Calculated properties

| compound | symmetry | theory | elongation of the equilibrium shape | flatness of the equilibrium shape | share of the equilibrium shape on its main form of face [%] | mean surface energy of the equilibrium shape [J/m²] | formation energy of a 5 nm particle [eV per atom] | sphericity of the equilibrium shape |
|---|---|---|---|---|---|---|---|---|
| Sb2SiTi5 | I4/mcm | r2SCAN | 1.07 | 1 | 29 | 1.62 | -0.481 | 0.96 |